When CdScHf$_2$N$_2$ (space group P6$_3$/mmc, #194) is calculated with LDA, the net magnetization is 0.00 Bohr magnetons per atom.
We ran r²SCAN on ZrNiAsP (space group P4/nmm, #129) and found that its calculated E$_{gap}$ is 0.00 eV.
When Cr4C3N (space group Pmm2) is calculated with r²SCAN, the calculated E$_{gap}$ is 0.00 eV.
When Ce$_2$Rh$_2$O$_7$(111) (space group Fd$\bar{3}$m, #227) is calculated with r²SCAN (remark: may be polar), the γ$_{surf}$ is 0.99 J/m^2.
When Ta6Ga2Ge9As (space group C2) is calculated with r²SCAN, the G-modulus is 117 GPa and the E is 283 GPa.
When Ba2SiH4 (space group Imm2) is calculated with r2SCAN+rVV10, the net magnetization is 0.00 Bohr magnetons per atom.
When ordered Rh$_3$Ge$_{0.5}$Si$_{0.5}$As (space group Amm2, #38) is calculated with PBEsol, the G-modulus is 70 GPa and the E is 187 GPa.
When LiRhZnSn (space group F$\bar{4}$3m, #216) is calculated with r2SCAN+rVV10, the V/N is 15.0 A^3/atom.
When Ba$_2$MgS$_3$ (space group Pnma, #62) (put: donor, on: cation, density: saturated, kelvin: 300, level: hse06-edges) is calculated with py-sc-fermi, on r2SCAN's energies with HSE06's band edges, the log₁₀ of the 300 K free-electron density in electrons per cubic centimeter is 18.5, the log₁₀ N$_D$ (dissolved donors, cm⁻³) is 20.1 and the Fermi level position below the conduction band minimum at room temperature is 0.03 eV.
We ran r²SCAN on Mg$_2$Ni$_{21}$B$_6$ (space group Fm$\bar{3}$m, #225) and found that its bulk modulus B is 220 GPa.
When ordered Hg$_{0.5}$Cd$_{0.25}$Zn$_{0.25}$S (space group Cm, #8) is calculated with r²SCAN, the V/N is 24.1 A^3/atom.
When Zr$_{10}$NiSnSb$_4$ (space group I422, #97) is calculated with r²SCAN, the mean E$_{vac}$ for a set of vacancies is 1.86 eV.